- 1T-NbS2 (P-3m1, #164), substitutional Br on the S site (BrS), 1/18 substitution: r²SCAN+D3(BJ) substitutional energy -0.58 eV
- Tl2ZrF6 (P-3m1): r²SCAN unit cell dimension a 6.111 Å, c-axis lattice parameter 4.787 Å
- ZrHgS2(100) (C2/c, #15), t_film = 9.3 Å: r²SCAN ionization potential 5.39 eV
- LaCoBN(100) (P4/nmm, #129), t_film = 12.9 Å: HSE work function φ 2.82 eV